Ba2Ti3O8 (space group C2/m) was studied in r2SCAN, where its formation energy from the elements equals -3.33 eV/atom.